DFT-r2SCAN run on low-density a-InGaZnO4 model with ρ = 4.75 g·cm⁻³, O atom (bonded to 2 In and 1 Ga; 3.12 Å from the defect) at an O vacancy (charge 0; the missing O was bonded to 1 In, 1 Ga and 1 Zn; nearest metals In at 1.7 Å, Ga at 1.7 Å, Zn at 2.4 Å, Ga at 3.0 Å and Zn at 3.7 Å) (remark: such values missed their lab check; a learned potential made the glass; the sign means little, as η is near 1) finished: ¹⁷O QCC (C_Q) = -4.88 MHz, EFG asymmetry parameter η = 0.92